Relaxed structures from a DFT study of interstitial C at the threading screw (c-type) dislocation in AlN (P63mc)

They can include metastable forms and reference structures, such as a clean host or a free molecule. Learned potentials proposed many of the starting structures, and made any amorphous part.

The defect in the dipole's cell (Al336CN336, charge -1, net moment 1 μB), relaxed in r2SCAN:
673
Lattice="17.0646 -18.8737 2.4891 20.2065 18.8737 -2.4891 0 0 9.9566" pbc="T T T"
N 17.377 11.675 -1.375
N 26.649 11.677 -1.409
N 15.842 14.354 -1.418
N 20.469 11.68 -1.234
N 23.56 11.688 -1.243
N 18.936 14.382 -1.173
N 22.026 14.394 -1.091
Al 14.228 9.902 -1.048
Al 26.668 9.876 -0.851
Al 15.793 12.569 -0.894
N 20.485 17.099 -0.878
Al 15.791 7.227 -0.83
Al 17.344 9.89 -0.791
Al 25.101 7.191 -0.702
Al 20.449 9.883 -0.663
Al 23.556 9.886 -0.682
Al 18.905 12.575 -0.672
Al 25.123 12.575 -0.681
Al 18.887 7.191 -0.642
Al 21.994 7.189 -0.597
Al 22.012 12.58 -0.6
Al 17.356 15.258 -0.62
Al 17.332 4.504 -0.543
Al 23.545 4.496 -0.455
Al 20.466 15.272 -0.457
Al 20.433 4.497 -0.434
Al 18.885 1.806 -0.202
Al 21.988 1.803 -0.169
Al 25.114 1.799 -0.22
N 4.918 4.513 -0.132
Al 32.941 0.745 -0.039
Al 1.824 0.882 0.03
Al 36 0.868 0.022
Al 17.308 -0.885 0.117
Al 20.424 -0.887 0.117
Al 4.912 0.884 0.058
N 7.981 4.625 0.081
Al 14.116 -0.929 0.212
Al 23.53 -0.882 0.176
Al 7.947 0.929 0.235
C 30.21 1.245 0.172
N 9.335 2.084 0.165
N 32.726 4.437 0.216
Al 26.607 -0.884 0.372
N 9.596 7.219 0.392
Al 15.769 -3.589 0.509
Al 6.457 3.601 0.459
N 11.154 9.906 0.531
N 11.073 -4.514 0.608
N 29.79 -4.489 0.624
Al 25.091 -3.573 0.564
Al 29.761 -1.095 0.622
N 11.155 4.514 0.581
Al 11.058 1.5 0.672
Al 12.67 -3.54 0.835
N 29.625 4.548 0.767
Al 7.979 6.359 0.796
N 12.704 7.212 0.75
Al 26.628 -6.289 0.892
Al 28.151 -3.63 0.95
N 31.475 -1.86 0.893
Al 9.446 3.781 0.871
N 28.151 7.214 0.926
N 14.256 9.902 0.853
N 12.864 1.966 1.04
N 26.622 9.884 1.047
N 15.813 12.597 1.002
N 7.988 -4.493 1.055
N 14.27 4.556 1.099
N 15.807 7.21 1.07
N 17.357 9.895 1.107
Al 11.135 -6.298 1.192
Al 29.746 -6.27 1.234
N 9.572 -1.743 1.216
Al 31.199 3.666 1.171
N 26.562 4.52 1.23
Al 11.114 6.315 1.159
N 25.055 7.201 1.193
N 20.446 9.888 1.236
N 23.533 9.897 1.217
N 18.914 12.593 1.226
N 25.095 12.596 1.221
Al 9.573 -9.005 1.345
N 4.915 -4.481 1.33
Al 29.736 6.316 1.338
N 18.887 7.18 1.257
N 21.976 7.184 1.304
Al 12.67 9.01 1.301
N 22.003 12.598 1.3
N 17.377 15.297 1.27
N 30.529 1.938 1.383
N 17.328 4.472 1.356
N 23.503 4.483 1.444
Al 14.227 11.7 1.427
N 20.47 15.298 1.441
Al 9.573 -3.625 1.51
Al 31.318 -3.586 1.474
N 6.446 -1.778 1.51
N 34.457 -1.791 1.483
N 20.417 4.473 1.466
Al 28.208 8.993 1.501
Al 8.022 -6.308 1.559
N 3.373 -1.774 1.627
N 15.752 1.745 1.594
N 27.826 1.805 1.587
Al 12.694 3.685 1.558
Al 14.227 6.349 1.571
Al 15.781 9.011 1.602
Al 15.782 14.392 1.634
N 18.853 1.765 1.698
N 21.935 1.77 1.732
N 24.958 1.774 1.68
Al 26.628 6.322 1.708
Al 25.092 8.992 1.744
Al 17.34 11.69 1.701
Al 26.652 11.655 1.675
N 32.98 0.914 1.838
Al 28.115 3.64 1.768
Al 17.321 6.297 1.816
Al 18.885 8.988 1.789
Al 21.992 8.988 1.842
Al 20.449 11.681 1.842
Al 23.554 11.684 1.835
Al 6.478 -3.613 1.904
N 1.831 0.925 1.929
N 36.017 0.939 1.914
Al 15.757 3.606 1.924
Al 20.428 6.292 1.932
Al 23.532 6.298 1.905
Al 18.901 14.375 1.901
Al 3.369 -3.603 2.042
N 17.295 -0.936 2.012
N 20.415 -0.929 2.018
Al 32.852 -0.904 2.046
N 4.919 0.931 1.963
Al 25.062 3.608 2.048
Al 22.011 14.376 1.986
N 14.09 -0.981 2.132
N 23.523 -0.931 2.082
N 7.952 0.939 2.099
Al 18.863 3.599 2.099
Al 21.966 3.6 2.138
Al 7.897 -0.889 2.209
Al 10.686 -0.728 2.196
Al 29.264 0.831 2.244
Al 14.121 0.945 2.199
Al 20.458 17.066 2.194
N 18.866 -14.377 2.295
N 18.868 -3.617 2.281
N 21.984 -3.614 2.309
Al 1.817 -0.91 2.315
Al 4.908 -0.911 2.305
N 26.604 -0.925 2.259
Al 35.979 -0.907 2.251
N 15.715 -14.395 2.385
N 15.751 -3.625 2.404
Al 17.297 0.906 2.357
Al 20.399 0.905 2.409
Al 23.467 0.909 2.435
Al 26.429 0.909 2.432
N 10.971 0.991 2.429
N 6.478 3.625 2.366
N 17.305 -11.701 2.501
N 20.425 -11.678 2.471
N 18.869 -8.996 2.521
N 17.316 -6.308 2.503
N 20.428 -6.297 2.453
N 25.099 -3.612 2.467
N 23.524 -11.635 2.594
N 15.76 -9.018 2.637
N 21.98 -8.973 2.554
N 23.546 -6.293 2.552
N 29.709 -0.94 2.576
Al 34.422 1.749 2.637
Al 3.37 1.784 2.633
N 14.18 -11.706 2.695
N 25.103 -8.976 2.733
N 14.209 -6.35 2.703
N 12.642 -3.691 2.74
Al 15.738 -1.775 2.744
Al 18.863 -1.787 2.691
Al 21.974 -1.786 2.725
N 9.552 3.7 2.73
N 8.025 6.333 2.696
Al 17.308 -15.305 2.82
Al 20.422 -15.294 2.82
N 26.659 -6.293 2.792
N 28.204 -3.62 2.837
Al 6.443 1.788 2.752
N 12.64 -9.005 2.901
Al 20.429 -4.481 2.936
Al 25.08 -1.782 2.866
Al 4.911 4.489 2.943
Al 14.167 -15.345 2.981
Al 18.873 -12.603 3.011
N 11.062 -11.687 3.035
Al 17.327 -4.488 2.983
Al 23.536 -4.476 3.03
Al 9.492 1.853 3.029
N 31.254 3.884 3.017
Al 15.762 -12.621 3.119
Al 21.972 -12.582 3.063
Al 17.33 -9.913 3.142
Al 20.428 -9.888 3.103
Al 18.881 -7.191 3.079
Al 21.98 -7.172 3.108
N 11.089 -6.312 3.092
N 29.781 -6.269 3.135
N 11.154 6.284 3.06
Al 23.519 -9.858 3.218
N 9.532 -8.995 3.244
Al 15.79 -7.22 3.202
Al 14.245 -4.55 3.188
Al 28.229 -1.774 3.188
Al 7.977 4.53 3.213
N 29.696 6.369 3.236
N 12.705 8.978 3.202
Al 14.224 -9.914 3.332
Al 25.083 -7.174 3.281
Al 26.629 -4.48 3.293
Al 12.731 -1.967 3.326
Al 31.116 2.073 3.284
Al 32.921 4.57 3.31
N 14.269 11.67 3.327
Al 12.651 -12.62 3.391
N 9.434 -3.729 3.38
N 31.332 -3.525 3.381
N 28.177 9.012 3.402
Al 26.634 -9.861 3.466
Al 12.682 -7.216 3.49
N 7.962 -6.333 3.46
N 12.661 3.522 3.456
N 14.241 6.273 3.466
Al 9.564 7.205 3.463
N 15.805 8.973 3.5
N 15.872 14.337 3.523
Al 28.193 -7.166 3.569
N 28.041 3.791 3.624
N 26.582 6.359 3.61
N 25.071 9.004 3.645
Al 11.124 9.902 3.611
N 17.38 11.661 3.598
N 26.636 11.676 3.575
Al 11.12 -9.905 3.651
Al 11.107 -4.523 3.673
Al 29.741 -4.469 3.701
Al 11.069 4.504 3.68
N 17.338 6.265 3.716
N 18.904 8.967 3.689
N 21.995 8.979 3.743
N 20.471 11.675 3.742
N 23.555 11.697 3.736
N 6.441 -3.578 3.814
N 10.974 -1.375 3.799
N 15.774 3.56 3.815
N 20.432 6.27 3.832
N 23.518 6.282 3.807
Al 12.658 7.199 3.841
N 18.951 14.364 3.798
Al 9.569 -7.215 3.853
N 3.354 -3.574 3.942
N 29.488 1.417 3.9
Al 29.689 4.611 3.873
Al 14.225 9.889 3.933
N 22.032 14.394 3.887
N 32.852 -0.825 3.965
N 18.87 3.569 3.998
N 21.962 3.572 4.038
N 25.045 3.589 3.958
Al 28.189 7.233 4.011
Al 31.189 -1.736 4.07
N 7.92 -0.869 4.057
N 35.99 -0.873 4.145
N 14.11 0.863 4.114
Al 15.768 7.192 4.148
Al 26.651 9.887 4.133
Al 15.804 12.557 4.077
N 20.504 17.09 4.095
Al 7.975 -4.598 4.171
Al 9.297 -2.059 4.199
N 1.818 -0.878 4.214
N 4.899 -0.876 4.205
Al 14.186 4.489 4.153
Al 17.339 9.876 4.186
N 17.293 0.872 4.25
N 20.404 0.876 4.308
N 23.487 0.877 4.336
N 26.508 0.89 4.297
Al 12.436 1.763 4.266
Al 26.568 4.62 4.339
Al 18.874 7.185 4.334
Al 25.067 7.231 4.282
Al 20.443 9.88 4.314
Al 23.543 9.899 4.298
Al 18.909 12.562 4.305
Al 25.119 12.584 4.299
Al 17.381 15.229 4.348
Al 4.908 -4.503 4.409
Al 27.903 2.079 4.417
Al 17.3 4.493 4.432
Al 21.979 7.193 4.383
Al 22.01 12.582 4.379
Al 34.393 -1.808 4.511
N 3.404 1.813 4.533
N 34.487 1.836 4.538
Al 20.415 4.496 4.544
Al 23.514 4.507 4.521
Al 20.475 15.266 4.519
Al 6.444 -1.809 4.646
N 15.803 -1.83 4.639
N 18.889 -1.815 4.59
N 22.004 -1.811 4.626
Al 15.692 1.801 4.613
N 17.321 -15.254 4.72
N 20.434 -15.258 4.721
Al 3.36 -1.808 4.711
N 6.535 1.813 4.653
N 20.444 -4.499 4.837
N 25.15 -1.805 4.767
Al 18.844 1.805 4.769
Al 21.949 1.808 4.82
Al 25.019 1.824 4.814
N 4.948 4.504 4.847
N 14.181 -15.238 4.876
N 18.882 -12.576 4.912
N 17.333 -4.512 4.882
N 23.569 -4.492 4.933
N 9.714 1.861 4.887
N 15.763 -12.576 5.018
N 21.991 -12.564 4.965
N 17.332 -9.901 5.042
N 20.44 -9.881 5.005
N 18.887 -7.197 4.98
N 22 -7.181 5.01
Al 1.84 0.883 5.007
Al 4.95 0.881 5.048
Al 32.977 0.901 5.037
Al 36.019 0.879 4.983
Al 17.341 -17.092 5.104
N 23.547 -9.865 5.119
N 15.792 -7.234 5.101
N 14.27 -4.623 5.084
N 28.388 -1.794 5.13
Al 17.343 -0.887 5.085
Al 20.44 -0.887 5.096
N 8.063 4.521 5.104
N 14.214 -9.879 5.23
N 25.116 -7.186 5.181
N 26.692 -4.496 5.189
N 12.915 -2.084 5.16
Al 14.303 -0.931 5.238
Al 23.558 -0.883 5.158
Al 8.142 0.923 5.163
N 31.553 2.066 5.17
N 32.935 4.621 5.187
N 12.659 -12.519 5.281
Al 26.732 -0.88 5.313
Al 18.876 -14.397 5.372
N 26.667 -9.879 5.365
N 12.653 -7.212 5.393
Al 18.89 -3.582 5.36
Al 21.996 -3.578 5.388
N 9.61 7.205 5.361
Al 15.767 -14.409 5.454
Al 20.428 -11.687 5.549
N 11.091 -9.884 5.55
N 28.232 -7.193 5.47
Al 20.438 -6.277 5.532
Al 15.794 -3.602 5.47
Al 6.483 3.584 5.455
N 11.155 9.894 5.51
Al 17.333 -11.706 5.578
Al 18.885 -8.991 5.597
Al 21.98 -8.971 5.634
Al 17.343 -6.293 5.577
Al 23.543 -6.269 5.632
N 11.094 -4.51 5.573
N 29.819 -4.513 5.599
Al 25.109 -3.567 5.556
Al 29.86 1.247 5.632
N 11.177 4.507 5.573
Al 23.516 -11.661 5.682
Al 15.799 -9.011 5.717
Al 11.188 -1.507 5.654
N 29.713 4.544 5.744
N 12.701 7.197 5.737
Al 14.241 -11.675 5.767
Al 25.085 -8.971 5.811
N 9.541 -7.202 5.753
Al 14.272 -6.358 5.796
Al 9.582 3.532 5.794
Al 8.02 6.302 5.767
N 14.258 9.884 5.831
Al 26.647 -6.272 5.868
Al 12.803 -3.781 5.87
Al 28.224 -3.553 5.888
Al 31.41 3.764 5.88
N 28.176 7.211 5.913
Al 12.682 -9.002 5.98
N 9.382 -1.966 6.012
N 31.456 -1.869 6.009
N 14.258 4.485 6.035
N 15.802 7.186 6.044
N 26.64 9.899 6.032
N 15.846 12.543 5.977
Al 11.121 -11.677 6.113
N 7.975 -4.554 6.075
Al 11.112 6.293 6.149
N 17.365 9.869 6.085
Al 11.134 -6.31 6.157
Al 29.747 -6.283 6.223
N 12.672 1.733 6.207
N 26.613 4.519 6.238
N 18.893 7.172 6.235
N 25.073 7.2 6.181
N 20.455 9.878 6.215
N 23.543 9.897 6.198
N 18.933 12.568 6.205
N 25.11 12.605 6.198
Al 9.572 -8.994 6.32
N 4.914 -4.471 6.308
N 28.168 1.862 6.297
N 17.332 4.473 6.335
Al 29.77 6.309 6.32
N 21.986 7.178 6.283
Al 12.672 8.997 6.281
N 22.016 12.593 6.279
N 17.425 15.24 6.253
Al 31.351 -3.664 6.448
N 34.524 -1.836 6.398
N 20.431 4.469 6.445
N 23.53 4.471 6.422
Al 14.237 11.683 6.401
N 20.494 15.288 6.419
Al 9.551 -3.685 6.538
N 6.493 -1.747 6.542
N 15.806 1.773 6.517
Al 12.673 3.617 6.489
Al 14.222 6.303 6.524
Al 28.222 8.997 6.482
Al 8.014 -6.343 6.561
N 3.39 -1.77 6.612
Al 29.988 -0.977 6.607
Al 15.782 8.992 6.576
Al 15.842 14.312 6.638
N 18.882 1.768 6.67
N 21.986 1.769 6.718
N 25.108 1.764 6.705
Al 28.208 3.636 6.728
Al 26.652 6.323 6.704
Al 25.106 8.998 6.727
Al 17.36 11.659 6.682
Al 26.678 11.684 6.653
Al 17.325 6.295 6.795
Al 18.894 8.978 6.769
Al 22.002 8.984 6.822
Al 20.466 11.67 6.823
Al 23.57 11.686 6.814
Al 6.484 -3.605 6.883
N 33.086 0.824 6.894
N 1.855 0.922 6.906
N 4.964 0.932 6.942
N 36.052 0.911 6.883
Al 15.766 3.609 6.902
Al 20.436 6.289 6.912
Al 23.545 6.293 6.885
Al 18.937 14.345 6.883
N 17.364 -17.056 7.001
Al 3.374 -3.599 7.025
Al 33.001 -1.001 7.015
N 17.341 -0.934 6.991
N 20.444 -0.926 6.997
Al 25.103 3.609 7.043
Al 22.033 14.372 6.966
N 14.298 -0.947 7.103
N 23.564 -0.927 7.053
N 8.166 0.979 7.083
Al 18.875 3.6 7.075
Al 21.987 3.599 7.122
Al 8.122 -0.945 7.156
N 26.737 -0.946 7.212
Al 36.01 -0.931 7.234
Al 11.576 0.704 7.19
Al 14.358 0.881 7.213
Al 20.5 17.057 7.179
N 18.892 -14.374 7.274
N 18.885 -3.615 7.261
N 21.997 -3.61 7.287
Al 1.835 -0.912 7.293
Al 4.945 -0.908 7.289
Al 17.343 0.908 7.332
N 15.775 -14.37 7.356
N 20.437 -6.298 7.432
N 15.775 -3.627 7.376
N 11.272 -1.013 7.422
Al 20.436 0.908 7.386
Al 23.554 0.912 7.412
Al 26.75 0.949 7.354
N 6.5 3.623 7.35
N 17.325 -11.69 7.48
N 20.44 -11.681 7.45
N 18.88 -8.994 7.499
N 21.991 -8.981 7.534
N 17.328 -6.307 7.479
N 23.553 -6.292 7.532
N 25.117 -3.604 7.452
N 23.55 -11.668 7.578
N 15.775 -8.999 7.618
Al 31.527 1.622 7.559
Al 34.521 1.738 7.64
Al 3.395 1.783 7.608
N 14.223 -11.649 7.671
N 25.106 -8.987 7.71
N 14.227 -6.334 7.697
N 12.7 -3.706 7.729
Al 18.892 -1.785 7.673
Al 22.002 -1.779 7.701
Al 6.517 1.772 7.687
N 9.611 3.684 7.699
N 8.038 6.345 7.658
Al 17.339 -15.299 7.8
Al 20.444 -15.295 7.799
N 26.661 -6.314 7.763
N 28.222 -3.667 7.782
Al 15.811 -1.791 7.765
Al 25.132 -1.755 7.815
N 31.3 3.516 7.759
N 12.649 -8.989 7.881
Al 20.441 -4.48 7.914
Al 4.921 4.483 7.925
Al 14.245 -15.298 7.952
Al 18.886 -12.601 7.991
Al 21.986 -12.591 8.046
N 11.092 -11.669 8.02
Al 17.342 -4.491 7.958
Al 23.547 -4.47 8.009
Al 12.758 -1.861 8.033
Al 15.782 -12.603 8.093
Al 17.339 -9.906 8.122
Al 20.435 -9.89 8.083
Al 18.889 -7.191 8.058
Al 21.987 -7.176 8.087
N 11.094 -6.286 8.058
N 29.783 -6.295 8.123
Al 8.006 4.545 8.142
N 11.159 6.308 8.05
Al 23.531 -9.878 8.196
N 9.54 -8.977 8.222
Al 15.803 -7.21 8.191
Al 14.275 -4.533 8.216
N 29.734 6.237 8.217
N 12.708 8.994 8.18
Al 14.241 -9.885 8.316
Al 25.084 -7.185 8.257
Al 26.637 -4.506 8.252
N 31.434 -3.714 8.331
Al 28.175 -1.891 8.313
Al 9.525 1.964 8.289
Al 32.854 4.414 8.253
N 14.267 11.681 8.301
Al 12.712 -12.542 8.396
Al 26.636 -9.877 8.443
N 9.586 -3.529 8.436
N 29.884 -1.241 8.402
N 12.815 3.723 8.359
N 14.282 6.33 8.425
Al 9.566 7.212 8.447
N 28.194 8.97 8.379
Al 12.686 -7.202 8.465
N 8.004 -6.276 8.457
N 15.815 8.996 8.476
Al 11.126 -9.891 8.629
Al 28.192 -7.179 8.552
N 28.156 3.51 8.631
Al 11.143 4.523 8.64
N 26.629 6.275 8.595
N 25.091 8.98 8.623
Al 11.123 9.906 8.588
Al 11.178 -4.507 8.672
Al 29.768 -4.488 8.678
N 17.351 6.276 8.697
N 18.909 8.973 8.669
N 22.001 8.976 8.721
Al 9.587 -7.196 8.843
N 6.473 -3.563 8.775
N 11.281 1.365 8.781
N 15.806 3.573 8.812
Al 29.788 4.425 8.826
N 20.443 6.271 8.811
N 23.534 6.271 8.782
Al 12.675 7.218 8.806
N 3.377 -3.575 8.923
N 33.063 -0.993 8.862
N 25.074 3.568 8.934
Al 31.501 -1.959 9.005
N 18.892 3.57 8.974
N 21.983 3.571 9.019
Al 28.221 7.173 8.989
Al 8.056 -4.491 9.129
N 8.136 -0.864 9.07
N 36.039 -0.895 9.135
N 14.335 0.862 9.059
Al 9.8 -1.767 9.23
N 1.849 -0.881 9.192
N 4.957 -0.875 9.182
N 17.353 0.872 9.231
Al 12.955 2.057 9.185
Al 14.27 4.598 9.152
N 20.435 0.875 9.283
N 23.536 0.872 9.3
N 26.679 0.855 9.254
N 31.267 1.13 9.269
Al 26.662 4.494 9.301
Al 4.941 -4.493 9.384
Al 34.493 -1.878 9.539
N 3.376 1.815 9.505
N 34.447 1.793 9.514
Al 6.551 -1.803 9.563
N 18.863 -1.814 9.574
N 21.984 -1.811 9.601
N 6.454 1.83 9.581
N 17.328 -15.262 9.702
N 20.446 -15.258 9.699
Al 3.4 -1.808 9.683
N 15.726 -1.816 9.667
N 25.095 -1.807 9.718
Al 15.804 1.807 9.655
Al 28.233 1.794 9.689
N 14.21 -15.285 9.848
N 20.431 -4.498 9.815
N 18.88 -12.577 9.891
N 21.994 -12.569 9.946
N 17.308 -4.507 9.861
N 23.553 -4.496 9.91
N 12.547 -1.866 9.891
N 15.758 -12.588 9.995
N 17.32 -9.897 10.023
N 20.435 -9.882 9.984
N 18.875 -7.195 9.96
N 21.991 -7.183 9.987
Al 17.364 -17.1 10.083
N 23.544 -9.867 10.094
N 15.763 -7.213 10.089
N 14.191 -4.528 10.107
N 14.2 -9.904 10.217
N 25.103 -7.197 10.158
N 26.654 -4.537 10.155
N 28.092 -1.925 10.166
N 12.641 -12.614 10.297
N 26.666 -9.875 10.344
Al 18.874 -3.583 10.338
Al 15.764 -14.417 10.437
Al 18.88 -14.399 10.351
N 12.637 -7.214 10.364
Al 21.984 -3.578 10.365
Al 20.427 -11.689 10.527
N 11.087 -9.914 10.529
N 28.225 -7.19 10.453
Al 20.429 -6.278 10.509
Al 17.324 -11.708 10.556
Al 18.878 -8.991 10.576
Al 21.976 -8.972 10.61
Al 17.328 -6.289 10.561
Al 23.535 -6.272 10.607
Al 23.52 -11.662 10.651
Al 15.78 -9.008 10.697
N 9.545 -7.206 10.74
Al 14.223 -11.716 10.756
Al 25.079 -8.975 10.788
Al 14.228 -6.309 10.769
Al 12.673 -9.008 10.958
Al 11.116 -11.717 11.095
N 17.343 -17.064 11.979
